Simulation summary

Q: What does r2SCAN+rVV10 give for triclinic B2 O2 S1 (space group #1)?
A: The volumetric mass density is 2.09 g/cm³, the E_compound − E_competing phases is 34 meV atom⁻¹ and the cohesive energy (E_coh) is 6.12 eV per atom.

Task: estimate the r2SCAN+rVV10 result for orthorhombic As1 Au1 Se1 Th3 (space group #44).
Answer: volume 27.2 A^3/atom

Q: What does r2SCAN give for monoclinic intermetallic ScTi3Mn8 (space group #8)?
A: The bulk modulus B0 is 74 GPa.

Task: estimate the HSE06 result for hexagonal intermetallic Li3Ba2SrBi3 (space group #193).
Answer: bulk modulus calculated with the HSE06 hybrid functional 29 GPa, shear modulus (HSE06) 24 GPa and elastic modulus E at the HSE06 level 56 GPa

Task: estimate the r2SCAN+U result for triclinic ordered Ba0.5Sr1.5BiFeO6 (space group #1).
Answer: bulk modulus B0 144 GPa

Task: estimate the r2SCAN result for triclinic gallium carbide (Ga5C) (space group #2).
Answer: volumetric mass density 5.38 g/cm³, E_compound − E_competing phases 57 meV atom⁻¹, cohesive energy (E_coh) 3.58 eV per atom and electronic DOS g(EF) 0.14 per eV per atom

Task: estimate the r2SCAN result for rhombohedral B4 Be8 Si1 (space group #160).
Answer: magnetization M 0.00 μB/atom

Q: What does r2SCAN+U+rVV10 give for trigonal bismuth cobalt gallium oxide (BiCoGaO6) (space group #150)?
A: The E_compound − E_competing phases is 69 meV atom⁻¹.

Q: What does r2SCAN give for rhombohedral zirconium oxide (Zr3O2) (space group #160)?
A: The volume is 15.0 A^3/atom.

Q: What does HSE06 give for orthorhombic magnesium cobalt oxide (MgCo2O3) (space group #36)?
A: The E_f is -1.90 eV per atom.

Q: What does r2SCAN+rVV10 give for tetragonal zinc cobalt telluride (Zn3CoTe4) (space group #115)?
A: The maximum local moment m_max is 2.24 μ_B, the saturation magnetic polarisation Js is 0.00 T and the energy change from FM to the most stable non-FM ordering is -140 meV per magnetic atom.

Task: estimate the r2SCAN result for orthorhombic scandium tantalum germanide (ScTa6Ge) (space group #47).
Answer: volume 18.0 A^3/atom

Q: What does r2SCAN give for monoclinic calcium zirconium carbide (CaZr5C3) (space group #13)?
A: The volumetric mass density is 5.25 g/cm³, the E_compound − E_competing phases is 59 meV atom⁻¹ and the electronic DOS g(EF) is 0.45 per eV per atom.

Task: estimate the r2SCAN+rVV10 result for orthorhombic Al2 Cu1 O6 Sb1 (space group #33).
Answer: volume 10.4 A^3/atom

Task: estimate the HSE06 result for monoclinic Ge1 Se3 Sn1 (space group #12).
Answer: calculated minimum direct energy gap 0.86 eV and calculated band gap with SOC 0.77 eV

Q: What does HSE06+D3 give for triclinic bismuth copper indium oxide (Bi2CuInO6) (space group #2)?
A: The magnetization M is 0.00 μB/atom.